silver antimony sulfide (AgSbS2) (space group Pnma), (010) surface plane, t_film = 9.6 Å by HSE06 => VBM depth below vacuum 6.05 eV
(001) Mg2GeSi2O8 surface (space group C2/m), t_film = 22.9 Å by MS1 => VBM depth below vacuum 6.72 eV